Calculated properties

compound; symmetry; system; method; remark; result
Ta,N-codoped polar orthorhombic Hf0.5Zr0.5O2 (Pca2₁) with Ta on 12.5% of cation sites and N on 6.25% of anion sites; -; stress-free, one quasi-random Hf14Zr14Ta4O60N4 cell; HSE; not checked against measurements; "lattice constant a 5.243 Å; lattice constant b 5.024 Å; lattice constant c 5.062 Å"
α-quartz SiO2; P3221; Ge on Si's site next to interstitial Li, charge 0, spin 1/2, about C1 symmetry, nucleus: Ge with 4 O at 1.78 to 2.01 Å, part of the defect and with the most spin; r2SCAN on HSE06 geometries; this charge is never the stable one; "quadrupole coupling eQVzz/h of ⁷³Ge -35.4 MHz; net spin on the atom (in its Voronoi cell) 0.460 electrons"
protolytic elimination of HF from Ta(OH)3F2 + H2O to form Ta(OH)4F in the gas phase; -; -; collision-limit rate theory on CCSD(T)//ωB97X-D3(BJ); "the same calculation in ωB97M-V missed its lab check on rates; no saddle was found, and the real rate may be far lower"; "log10 of an upper bound on the rate constant in cm³ molecule⁻¹ s⁻¹ (100 °C, high-pressure limit) -14.9; log10 of an upper bound on the rate constant in cm³ molecule⁻¹ s⁻¹ (200 °C, high-pressure limit) -13.8; log10 of an upper bound on the rate constant in cm³ molecule⁻¹ s⁻¹ (300 °C, high-pressure limit) -13.1; log10 of an upper bound on the rate constant in cm³ molecule⁻¹ s⁻¹ (400 °C, high-pressure limit) -12.6"
gaseous Si(OMe)3(OAc); -; name: (acetato)trimethoxysilane; binary-encounter-Bethe (BEB) theory on G0W0 levels//ωB97X-D3(BJ); not checked against measurements; "total electron-impact ionization cross section at 100 eV 24.2 Å²; total electron-impact ionization cross section at 200 eV 20.0 Å²; total electron-impact ionization cross section at 500 eV 12.2 Å²; total electron-impact ionization cross section at 1000 eV 7.47 Å²"